First-principles data

N diffusion into the stepped Rh(211) surface, 5.6 N/nm² (4/cell), weakest-bound adatom, surface → subsurface (≤ 2.15 Å deep), most stable site of each, rest on the surface by r2SCAN+rVV10 + harmonic transition-state theory on rescaled rev-vdW-DF2 geometries and vibrations (remark: not checked against measurements; the slab may have a lower magnetic state; metastable, as a structure with two adatoms bonded lies lower) → log₁₀[k(200 °C)/s⁻¹] 1.3, log₁₀[k(300 °C)/s⁻¹] 3.3, log₁₀[k(400 °C)/s⁻¹] 4.6
inward diffusion of O at the Si-terminated C49-TiSi2(021) surface, axes a < c < b, the most weakly bound atom of an adsorbed layer of 9.8 O atoms/nm² (8 per cell), with the others left on the surface, from its most stable site up to 2.37 Å deep to that 2.37 to 4.73 Å deep by RPBE + harmonic transition-state theory on rescaled rev-vdW-DF2 geometries and vibrations (remark: not checked against measurements; the real surface would probably be partly covered by its own adatoms; the layer reconstructs the surface, and other reconstructions may be lower; a whole plane shifted sideways, so it may depend on the slab's size; metastable, as a structure with another adatom moved lies over 1 eV lower) → log₁₀[k(200 °C)/s⁻¹] -4.1, log₁₀[k(300 °C)/s⁻¹] -1.1, log₁₀[k(400 °C)/s⁻¹] 1.0
inward diffusion of O at the Al-terminated NiAl(100) surface, the most weakly bound atom of an adsorbed layer of 10.6 O atoms/nm² (7 per cell), with the others left on the surface, from its most stable site on the surface to that up to 2.15 Å deep by r2SCAN+rVV10 + harmonic transition-state theory on rescaled rev-vdW-DF2 geometries and vibrations (remark: not checked against measurements; the layer reconstructs the surface, and other reconstructions may be lower; metastable, as a structure with a displaced host atom lies lower; a whole plane shifted sideways, so it may depend on the slab's size; rough, as the saddle is mainly a motion of other atoms; the saddle leads to a state with a displaced host atom) → log₁₀[k(200 °C)/s⁻¹] -3.6, log₁₀[k(300 °C)/s⁻¹] -0.7, log₁₀[k(400 °C)/s⁻¹] 1.3
H-containing amorphous SiOCN (11 at.% H, simulated as Si₄₀O₄₀N₁₈C₁₀H₁₄), reaction Si-O + H2S → Si-SH + H-O of one molecule with one Si-O bond, one representative 1.66 Å bond in a 120° Si–O–Si linkage, with 2 O, 1 N and 1 C ligands on the attacked Si and 2 Si on the leaving O by transition-state theory on r2SCAN+rVV10 (remark: not checked against measurements; the glass is a bond-switching model; may be several orders of magnitude too high; rough, as the saddle's unstable mode wasn't resolved; the attacked bond doesn't fully break; no tunnelling or back reaction) → log₁₀ k (k in s⁻¹, from the reactant complex, 25 °C) -29.3, log10(r/s⁻¹) for the per-bond rate r at 25 °C and an equilibrium gas pressure of 1 bar -39.2
a-CaMgSi₂O₆, reaction Si-O + HF → Si-F + H-O of one molecule with one Si-O bond, at one 1.62 Å bond chosen for a low-energy saddle point, where the Si under attack has 4 O neighbours and the leaving O has 1 Si and 2 Mg, its other bonds lying at 110° and 120° to this one by transition-state theory on r2SCAN+rVV10 (remark: not checked against measurements; a learned potential made the glass; other bonds change too; may be several orders of magnitude too high; the search is unsure in glasses with a metal; the highest of 2 saddles; includes the molecule's move from another atom, where it may react more easily; the attacked bond doesn't fully break; no tunnelling or back reaction) → log₁₀ k (k in s⁻¹, from the reactant complex, 25 °C) 11.5
amorphous carbon-doped silicon oxide (SiCOH) with a methyl/Si molar ratio of one third (represented by Si₃₀C₁₀O₅₅H₃₀), reaction Si-CH3 + H2S → Si-SH + CH4 of one molecule with one Si-CH3 bond, for one 1.84 Å Si–C bond selected for low transition-state energy, attacked Si coordinated by 3 O and 1 C, leaving C by 3 H and 1 Si, at 111°, 111° and 111° to the breaking bond by transition-state theory on r2SCAN+rVV10 (remark: not checked against measurements; the glass is a bond-switching model; may be several orders of magnitude too high; no tunnelling or back reaction) → log₁₀ k (k in s⁻¹, from the reactant complex, 25 °C) -29.1, log10(r/s⁻¹) for the per-bond rate r at 25 °C and an equilibrium gas pressure of 1 bar -30.1
a-WO₃, reaction W-O + H2O → W-OH + H-O of one molecule with one W-O bond, attack at the W of one WO4 unit, 1.84 Å bond picked for low final-state energy, leaving O shared by 2 W with a bridging angle of 122° by transition-state theory on r2SCAN+rVV10 (remark: not checked against measurements; a learned potential made the glass; other bonds change too; its cells are open ones, with large voids; may be several orders of magnitude too high; the search is unsure in glasses with a metal; no tunnelling or back reaction) → log₁₀ k (k in s⁻¹, from the reactant complex, 25 °C) 5.3, log10(r/s⁻¹) for the per-bond rate r at 25 °C and an equilibrium gas pressure of 1 bar 5.2
organosilicate glass (SiCOH) with CH2 as a quarter of its bridges (modelled as Si32C16O48H32), reaction Si-C + CH3OH → Si-OCH3 + H-C of one molecule with one Si-C bond, at one 1.85 Å bond picked as typical, with the attacked Si bonded to 2 O and 2 C, and the leaving C to 2 H and 2 Si at angles of 109°, 109° and 110° to the bond by transition-state theory on r2SCAN+rVV10 (remark: not checked against measurements; the glass is a bond-switching model; may be several orders of magnitude too high; no tunnelling or back reaction) → log₁₀ k (k in s⁻¹, from the reactant complex, 25 °C) -19.3, log10(r/s⁻¹) for the per-bond rate r at 25 °C and an equilibrium gas pressure of 1 bar -26.4